Computed values

[ωB97M-V/SMD//B3LYP-D4] aqueous cleavage of the Si-B bond of SiH2(OH)-BH3⁻ (a cluster model of boron-doped silicon) by water (helped by H3PO4), 3 further explicit waters, etchant at 1 mol/L, direct path with no adduct (remark: this method missed its lab check): electronic energy of the reactant complex relative to the isolated reactants = -42.0 kJ mol⁻¹, electronic energy of TS1 relative to separated reactants, H transfer = 21.9 kJ mol⁻¹, ΔE_INT with the bond unbroken vs. separated reactants = -49.4 kJ mol⁻¹, electronic energy of the second transition state relative to the separated reactants (Si-O forms and Si-B breaks) = -38.2 kJ/mol, ΔE_elec of the product complex vs. separated reactants = -125.6 kJ mol⁻¹
[ωB97M-V/SMD//B3LYP-D4] aqueous-phase Si–Cl bond cleavage by H2O in a Si(SiH₃)₃–Cl cluster representing silicon after halogen etching, 4 further explicit waters, in pure water, associative path (remark: this method missed its lab check): electronic energy of the reactant complex relative to the isolated reactants = -31.8 kJ mol⁻¹, electronic energy change from the separated reactants to the first transition state (forming the Si-O bond) = -30.4 kJ mol⁻¹, E_elec rel. to isolated reactants (INT, adduct) = -40.2 kJ mol⁻¹, relative electronic energy of transition state 2 (Si-Cl scission and H transfer, separated reactants as zero) = -32.5 kJ mol⁻¹, ΔE_elec of the product complex vs. separated reactants = -51.3 kJ mol⁻¹
[ωB97M-V/SMD//B3LYP-D4] splitting of Si(OSiH₃)(CH₃)₂–OSiH₃ (a cluster mimicking low-k organosilica) at the Si–O bond by H₂PO₄⁻ under aqueous conditions, 3 further explicit waters, etchant at 1 mol/L, associative path (remark: this method missed its lab check): electronic energy of the reactant complex relative to the isolated reactants = -34.2 kJ mol⁻¹, E_elec rel. to isolated reactants (INT, adduct) = 8.2 kJ mol⁻¹, relative electronic energy of transition state 2 (Si-O scission and H transfer, separated reactants as zero) = 26.0 kJ mol⁻¹, ΔE_elec of the product complex vs. separated reactants = -43.6 kJ mol⁻¹
[ωB97M-V/SMD//B3LYP-D4] Si–O bond scission in Si(CH₃)₃–OSiH₃ (low-k SiCOH cluster model) by H₃PO₄ together with H₃O⁺ in water, 3 further explicit waters, etchant at 1 mol/L, its parts already together, direct path with no adduct (remark: this method missed its lab check): electronic energy of the reactant complex relative to the isolated reactants = -35.1 kJ mol⁻¹, electronic energy of the transition state relative to the separated reactants (Si-O forms, Si-O breaks and 2 H transfers) = 23.5 kJ/mol
[ωB97M-V/SMD//B3LYP-D4] Si-H oxidation in SiH₂(NH₂)-H by aqueous HO₂⁻ (H-rich nitride or polysilazane cluster model), 3 further explicit waters, etchant at 1 mol/L, multistep oxidation (remark: this method missed its lab check): electronic energy of the reactant complex relative to the isolated reactants = -26.6 kJ mol⁻¹, electronic energy of intermediate 1 (adduct) referenced to the infinitely separated reactants = -52.1 kJ mol⁻¹, ΔE(TS2, H transfer) relative to separated reactants = -27.4 kJ mol⁻¹, relative electronic energy of the second intermediate (adduct, separated reactants set to zero) = -70.4 kJ mol⁻¹, electronic energy of transition state 3, where the silicon–oxygen bond forms, relative to infinitely separated reactants = -35.2 kJ mol⁻¹, electronic energy change from the isolated reactants to intermediate 3 (adduct) = -71.1 kJ mol⁻¹
[ωB97M-V/SMD//B3LYP-D4] the aqueous cleavage of the Si-H bond of SiH2(CH3)-H (a cluster model of hydrogen-rich SiC or SiCO) by HF2⁻, 3 further explicit waters, etchant at 1 mol/L, associative path (remark: this method missed its lab check): electronic energy of the reactant complex relative to the isolated reactants = -14.5 kJ mol⁻¹, electronic energy change from the separated reactants to the first transition state (forming the Si-F bond) = 30.3 kJ mol⁻¹, E_elec rel. to isolated reactants (INT, adduct) = 21.7 kJ mol⁻¹, second-transition-state electronic energy ΔE measured from the isolated reactants (Si–H bond scission accompanied by H transfer) = 29.8 kJ mol⁻¹, ΔE_elec of the product complex vs. separated reactants = -92.3 kJ mol⁻¹
[ωB97M-V/SMD//B3LYP-D4] the aqueous cleavage of the Si-O bond of Si-OH at a corner of the cube Si8O12, whose other corners bear H (a cluster model of SiO2) by water, 3 further explicit waters, in pure water, associative path (remark: this method missed its lab check): electronic energy of the reactant complex relative to the isolated reactants = -37.8 kJ mol⁻¹, electronic energy change from the separated reactants to the first transition state (forming the Si-O bond) = 2.6 kJ mol⁻¹, electronic energy of intermediate 1 (adduct) referenced to the infinitely separated reactants = -1.2 kJ mol⁻¹, electronic energy of the second transition state (2 hydrogen transfers) with respect to the isolated reactants = 34.5 kJ mol⁻¹, relative electronic energy of the second intermediate (adduct, separated reactants set to zero) = 35.6 kJ mol⁻¹, third transition-state electronic energy for 2 hydrogen transfers, referenced to infinitely separated reactants = 33.5 kJ mol⁻¹
[ωB97M-V/SMD//B3LYP-D4] the aqueous cleavage of the Si-H bond of Si(SiH3)3-H (a cluster model of silicon) by HF, 6 further explicit waters, etchant at 1 mol/L, associative path (remark: this method missed its lab check): electronic energy of the reactant complex relative to the isolated reactants = -28.1 kJ mol⁻¹, E_el(TS1) − E_el(separated reactants) for Si–F bond formation with 2 H transfers = 24.7 kJ mol⁻¹, E_elec rel. to isolated reactants (INT, adduct) = 17.3 kJ mol⁻¹, second-transition-state electronic energy ΔE measured from the isolated reactants (Si–H bond scission accompanied by H transfer) = 41.1 kJ mol⁻¹, ΔE_elec of the product complex vs. separated reactants = -62.9 kJ mol⁻¹
[ωB97M-V/SMD//B3LYP-D4] the aqueous oxidation of the Si-Si bond of SiF3-SiH2PH2 (a cluster model of phosphorus-doped silicon) by H2O2, 3 further explicit waters, etchant at 1 mol/L, multistep oxidation (remark: this method missed its lab check): electronic energy of the reactant complex relative to the isolated reactants = -31.1 kJ mol⁻¹, electronic energy change from the separated reactants to the first transition state (forming the Si-O bond) = -23.8 kJ mol⁻¹, electronic energy of intermediate 1 (adduct) referenced to the infinitely separated reactants = -25.5 kJ mol⁻¹, ΔE(TS2, H transfer) relative to separated reactants = -18.4 kJ mol⁻¹, relative electronic energy of the second intermediate (adduct, separated reactants set to zero) = -23.9 kJ mol⁻¹, electronic energy of the third transition state relative to the separated reactants (Si-O forms, Si-Si breaks, O-O breaks and H transfer) = 5.1 kJ/mol
[ωB97M-V/SMD//B3LYP-D4] Zn-S bond-breaking step in wet etching of ZnS (modeled by the Zn(OH)(H₂O)₂-SH cluster) by liquid water, 3 further explicit waters, in pure water, hydrolysis (remark: this method missed its lab check; includes the metal's uptake of water; the metal may hold too few waters): electronic energy of the reactant complex relative to the isolated reactants = -71.5 kJ mol⁻¹, electronic energy of the transition state relative to the separated reactants (Zn-O forms and Zn-S breaks) = -6.9 kJ/mol, ΔE_elec of the product complex vs. separated reactants = -5.3 kJ mol⁻¹
[ωB97M-V/SMD//B3LYP-D4] the aqueous cleavage of the Si-N bond of Si(OH)3-NHSi(OH)3 (a cluster model of silicon nitride) by two HF, 3 further explicit waters, etchant at 1 mol/L, its parts already together, associative path (remark: this method missed its lab check): electronic energy of the reactant complex relative to the isolated reactants = -55.2 kJ mol⁻¹, E_el(TS1) − E_el(separated reactants) for Si–F bond formation with 2 H transfers = -38.5 kJ mol⁻¹, E_elec rel. to isolated reactants (INT, adduct) = -96.4 kJ mol⁻¹, electronic energy of TS2 (Si-N bond cleavage) relative to the separated reactants = -82.7 kJ mol⁻¹, ΔE_elec of the product complex vs. separated reactants = -130.9 kJ mol⁻¹
[ωB97M-V/SMD//B3LYP-D4] aqueous reaction Ti(OH)₃-OSi(OH)₃ + HF (Ti–O cleavage, Ti silicate cluster model), 3 further explicit waters, etchant at 1 mol/L, a path on which the metal first binds the new group (remark: this method missed its lab check; includes the metal's uptake of water; the metal may hold too few waters; forms with a further bridge, which can be much lower, were left out): electronic energy of the reactant complex relative to the isolated reactants = -88.0 kJ mol⁻¹, electronic energy change from the separated reactants to the first transition state (forming the Ti-F bond) = -81.7 kJ mol⁻¹, electronic energy of IM2 (uncleaved, with a new non-water group attached to the metal) relative to the sum of the isolated reactant energies = -89.8 kJ mol⁻¹, relative electronic energy of TS3 (Ti-O scission, separated reactants set to zero) = -78.5 kJ mol⁻¹
[ωB97M-V/SMD//B3LYP-D4] the aqueous cleavage of the Si-N bond of Si(NH2)(OH)2-NH2 (a cluster model of silicon nitride) by HF with HCl, 3 further explicit waters, etchant at 1 mol/L, its parts already together, associative path (remark: this method missed its lab check): electronic energy of the reactant complex relative to the isolated reactants = -100.7 kJ mol⁻¹, E_el(TS1) − E_el(separated reactants) for Si–F bond formation with H transfer = -90.9 kJ mol⁻¹, electronic energy of intermediate 1 (adduct) referenced to the infinitely separated reactants = -145.3 kJ mol⁻¹, electronic energy of the second transition state (2 hydrogen transfers) with respect to the isolated reactants = -130.1 kJ mol⁻¹, relative electronic energy of the second intermediate (adduct, separated reactants set to zero) = -134.4 kJ mol⁻¹, third transition-state electronic energy for 3 hydrogen transfers, referenced to infinitely separated reactants = -128.5 kJ mol⁻¹
[ωB97M-V/SMD//B3LYP-D4] the aqueous cleavage of the Nb-N bond of NbO(OH)2-NHNbO(OH)2 (a cluster model of the oxidised surface of a nitride of Nb) by F⁻, 3 further explicit waters, etchant at 1 mol/L, a path on which the metal first binds the new group (remark: this method missed its lab check; includes the metal's uptake of water; the metal may hold too few waters; forms with a further bridge, which can be much lower, were left out): electronic energy of the reactant complex relative to the isolated reactants = -172.7 kJ mol⁻¹, electronic energy of TS2 (Nb-N bond cleavage) relative to the separated reactants = -155.5 kJ mol⁻¹
[ωB97M-V/SMD//B3LYP-D4] aqueous-phase scission of the germanium–oxygen bond in Ge(OH)-OGeOH (a molecular model for GeO) by the HF₂⁻ ion, 3 further explicit waters, etchant at 1 mol/L, associative path (remark: this method missed its lab check): electronic energy of the reactant complex relative to the isolated reactants = -30.9 kJ mol⁻¹, electronic energy of intermediate 1 (adduct) referenced to the infinitely separated reactants = -84.3 kJ mol⁻¹, ΔE(TS2, H transfer) relative to separated reactants = -68.2 kJ mol⁻¹, relative electronic energy of the second intermediate (adduct, separated reactants set to zero) = -90.9 kJ mol⁻¹, electronic energy of the third transition state relative to the separated reactants (2 Ge-O bonds form and Ge-O breaks) = -37.6 kJ/mol, ΔE_elec of the product complex vs. separated reactants = -118.8 kJ mol⁻¹
[ωB97M-V/SMD//B3LYP-D4] Ge-Si bond-breaking step in wet etching of SiGe (modeled by the Ge(OH)F₂-SiH₃ cluster) by liquid water, 3 further explicit waters, in pure water, associative path (remark: this method missed its lab check): electronic energy of the reactant complex relative to the isolated reactants = -37.5 kJ mol⁻¹, E_el(TS1) − E_el(separated reactants) for Ge–O bond formation with H transfer = -2.6 kJ mol⁻¹, E_elec rel. to isolated reactants (INT, adduct) = -35.8 kJ mol⁻¹, relative electronic energy of transition state 2 (Ge-Si scission and H transfer, separated reactants as zero) = 148.2 kJ mol⁻¹, ΔE_elec of the product complex vs. separated reactants = -42.2 kJ mol⁻¹